Sr<sub>2</sub>W<sub>3</sub>O<sub>8</sub> in C2/m; r²SCAN; shortest bond length from W to its first coordination sphere: 2.019 Å; largest W–ligand distance in the first coordination shell: 2.140 Å